## a-SiO2 (1 OH per 6 Si, Si36O75H6 supercell), one N2 molecule, at rest in the lowest-energy site of one cell, centered 3.08 Å from the nearest atom of the pristine glass, shortest contact N–H 2.91 Å
r2SCAN+rVV10 results
remark: the glass is a bond-switching model
maximum guest harmonic frequency in the frozen-host approximation: 2490 cm^-1
2nd highest harmonic frequency from the guest-only partial Hessian: 120 cm^-1
3rd highest harmonic eigenfrequency of the guest with the glass immobilised: 110 cm^-1
4th highest harmonic frequency of the guest (host atoms fixed): 100 cm^-1
5th highest harmonic frequency of the guest (host atoms fixed): 90 cm^-1
6th highest harmonic frequency of the guest (host atoms fixed): 50 cm^-1

## bond-switch-generated a-SiO2 of normal density, one CO2 molecule, at one cell's bottleneck, in a ring of 7 Si and 7 O atoms, centred 2.5 Å from the nearest atom of the undisturbed glass, closest contact O to O 2.49 Å, at the transition state
r2SCAN+rVV10 results
remark: the glass is a bond-switching model
7th highest harmonic frequency of the guest (host atoms fixed): 180 cm^-1
8th highest harmonic frequency of the guest (host atoms fixed): 140 cm^-1

## phosphosilicate glass (PSG) with P:Si = 1:8 (Si32P4O74 model), one NH3 molecule, at one cell's bottleneck, in a ring of 11 Si, 1 P and 12 O atoms, centred 1.79 Å from the nearest atom of the undisturbed glass, closest contact N to Si 1.94 Å, at the transition state
r2SCAN+rVV10 results
remark: the glass is a bond-switching model
7th highest harmonic frequency of the guest (host atoms fixed): 890 cm^-1
8th highest harmonic frequency of the guest (host atoms fixed): 720 cm^-1
9th highest harmonic frequency of the guest (host atoms fixed): 470 cm^-1
10th highest harmonic frequency of the guest (host atoms fixed): 360 cm^-1
11th highest harmonic frequency of the guest (host atoms fixed): 200 cm^-1

## a-C:H with 36 at.% H (modeled as C96H54), one Ar atom, transition state at the bottleneck of one cell, ring of 21 C atoms, centered 1.32 Å from the nearest atom of the unperturbed glass, shortest contact Ar–H 2.17 Å
r2SCAN+rVV10 results
remark: the glass is a bond-switching model
maximum guest harmonic frequency in the frozen-host approximation: 260 cm^-1
2nd highest harmonic frequency from the guest-only partial Hessian: 150 cm^-1

## Si22C22O33H66 model of organosilicate glass (SiCOH) with a methyl-to-silicon ratio of 1, one CO2 molecule, transition state at a single cell's bottleneck: centre to nearest atom of the empty glass 2.23 Å, shortest guest–glass separation O···H 2.40 Å
r2SCAN+rVV10 results
remark: the glass is a bond-switching model; one of the path's saddles is unconfirmed, so the barrier may be too low
maximum guest harmonic frequency in the frozen-host approximation: 2410 cm^-1
2nd highest harmonic frequency from the guest-only partial Hessian: 1350 cm^-1
3rd highest harmonic eigenfrequency of the guest with the glass immobilised: 640 cm^-1
4th highest harmonic frequency of the guest (host atoms fixed): 640 cm^-1
5th highest harmonic frequency of the guest (host atoms fixed): 150 cm^-1
6th highest harmonic frequency of the guest (host atoms fixed): 70 cm^-1

## fluorosilicate glass (SiOF) with 7% F (modelled as Si36F8O68), one Kr atom, at one cell's bottleneck, centred 2.34 Å from the nearest atom of the undisturbed glass, closest contact Kr to F 2.87 Å, at the transition state
r2SCAN+rVV10 results
remark: the glass is a bond-switching model
maximum guest harmonic frequency in the frozen-host approximation: 130 cm^-1
2nd highest harmonic frequency from the guest-only partial Hessian: 100 cm^-1

## amorphous hydrogenated silicon carbonitride (a-SiCN:H) containing 21 at.% hydrogen (Si46N32C26H28 model), one H2O molecule, activated complex at the bottleneck of one simulation box, ring composition Si11C5N6, nearest atom of the unperturbed glass 1.71 Å from the center, minimum guest–host separation r(H···H) = 1.60 Å
r2SCAN+rVV10 results
remark: the glass is a bond-switching model; for the intact gas, which may also react with the glass
7th highest harmonic frequency of the guest (host atoms fixed): 320 cm^-1
8th highest harmonic frequency of the guest (host atoms fixed): 160 cm^-1

## porous organosilicate glass (SiCOH) with two methyl groups to three Si (modelled as Si27C18O45H54), one HCl molecule, at one cell's bottleneck, centred 2.37 Å from the nearest atom of the undisturbed glass, closest contact H to H 2.27 Å, at the transition state
r2SCAN+rVV10 results
remark: the glass is a bond-switching model; a lower path may be missing
maximum guest harmonic frequency in the frozen-host approximation: 2890 cm^-1
2nd highest harmonic frequency from the guest-only partial Hessian: 210 cm^-1
3rd highest harmonic eigenfrequency of the guest with the glass immobilised: 100 cm^-1
4th highest harmonic frequency of the guest (host atoms fixed): 70 cm^-1
5th highest harmonic frequency of the guest (host atoms fixed): 50 cm^-1